DFT results

| crystal | system | functional | defect formation energy [eV] |
|---|---|---|---|
| ilmenite-type sodium manganese trichloride | neutral Cl_i center, 30-atom host supercell, chemical potentials taken from the elemental phases | r²SCAN | 0.8 |